Simulation summary

LDA run on GeSe (#38) finished: density of states N(E) averaged over approximately EF ± 0.4 eV = 0.114 states/eV per atom
r²SCAN run on Sc2GeTe (#166), neutral point defect O_i, 28-atom cell finished: density of states N(E) averaged over approximately EF ± 0.4 eV = 0.175 states/eV per atom
r²SCAN+rVV10 run on PdSnF6 (#163) finished: density of states N(E) averaged over approximately EF ± 0.4 eV = 0.636 states/eV per atom
TM run on SnSi4C (#8), neutral point defect V_Sn (next to 4 Si), 36-atom cell finished: density of states N(E) averaged over approximately EF ± 0.4 eV = 0.222 states/eV per atom
SOGGA11 run on Ba4Sn2Bi5 (P-1) finished: density of states N(E) averaged over approximately EF ± 0.4 eV = 0.477 states/eV per atom
r²SCAN run on Sc3Mn2PdGe3 (#38) (remark: not the ground state) finished: density of states N(E) averaged over approximately EF ± 0.4 eV = 0.498 states/eV per atom, spin polarisation near the Fermi level = -14.31 %, largest local magnetic moment (spin contribution) = 3.797 μB
HSE run on Zr4TaNb3N8 (Amm2), C substituting for N (next to 3 Nb, 1 Ta and 2 Zr), 1 in 16 finished: density of states N(E) averaged over approximately EF ± 0.4 eV = 0.322 states/eV per atom
r²SCAN run on CaZr5N6 (#12) finished: density of states N(E) averaged over approximately EF ± 0.4 eV = 0.263 states/eV per atom
optB86b-vdW run on Rh4CuAl3 (#47) finished: density of states N(E) averaged over approximately EF ± 0.4 eV = 0.407 states/eV per atom
r²SCAN run on Ca4LaSe5 (I4/mmm) finished: density of states N(E) averaged over approximately EF ± 0.4 eV = 0.189 states/eV per atom
HSE run on AgRh5Se8 (#119), neutral point defect V_Rh (4-fold site), 28-atom cell finished: density of states N(E) averaged over approximately EF ± 0.4 eV = 0.387 states/eV per atom
r²SCAN run on WC-type HfS, point defect Cl_S, 1 in 18 finished: density of states N(E) averaged over approximately EF ± 0.4 eV = 0.240 states/eV per atom
r²SCAN run on Fe4PdNi7 (#2), neutral point defect V_Ni (site 1 of 4), 24-atom cell finished: density of states N(E) averaged over approximately EF ± 0.4 eV = 0.774 states/eV per atom, spin polarisation near the Fermi level = -62.93 %, net magnetic moment of the simulation cell (spin only) = 33.95 μB, largest local magnetic moment (spin contribution) = 3.150 μB
r²SCAN run on L21 HfCo2Al, neutral point defect V_Hf, 32-atom cell finished: density of states N(E) averaged over approximately EF ± 0.4 eV = 0.611 states/eV per atom, spin polarisation near the Fermi level = 5.31 %, net magnetic moment of the simulation cell (spin only) = 9.987 μB, largest local magnetic moment (spin contribution) = 1.005 μB
LDA run on Ta2WMoS8 (Imm2), Br substituting for S (site 4 of 4), 1 in 16 finished: density of states N(E) averaged over approximately EF ± 0.4 eV = 0.413 states/eV per atom
optB88-vdW run on Sr4Pd5Zn3 (#187) finished: density of states N(E) averaged over approximately EF ± 0.4 eV = 0.376 states/eV per atom
r²SCAN+D3(BJ)-ATM+SOC run on Sc3IrGa3 (C2/m) finished: density of states N(E) averaged over approximately EF ± 0.4 eV = 0.611 states/eV per atom
GGA-PBEsol run on TiS (#187), point defect P_S, 1 in 27 finished: density of states N(E) averaged over approximately EF ± 0.4 eV = 0.390 states/eV per atom
GGA-PBEsol run on SrMgZnGe2 (#22) finished: density of states N(E) averaged over approximately EF ± 0.4 eV = 0.335 states/eV per atom
GGA-PBEsol run on Ag4CuIn3 (#156), neutral point defect V_Ag (site 3 of 4), 32-atom cell finished: density of states N(E) averaged over approximately EF ± 0.4 eV = 0.299 states/eV per atom
r²SCAN run on BaIrZnIn (#160) finished: density of states N(E) averaged over approximately EF ± 0.4 eV = 0.556 states/eV per atom
HSE06+D3(BJ) run on HfZrSe2Te2 (#156) (remark: doubtful) finished: density of states N(E) averaged over approximately EF ± 0.4 eV = 0.179 states/eV per atom
GGA-PBEsol run on LaAgAl4Ge2 (#166) finished: density of states N(E) averaged over approximately EF ± 0.4 eV = 0.269 states/eV per atom
r²SCAN run on MnFe5CoNi5 (#99), point defect Cr_Fe (site 4 of 5), 20% Cr finished: density of states N(E) averaged over approximately EF ± 0.4 eV = 0.722 states/eV per atom, spin polarisation near the Fermi level = -35.95 %, net magnetic moment of the simulation cell (spin only) = 20.18 μB, largest local magnetic moment (spin contribution) = 3.616 μB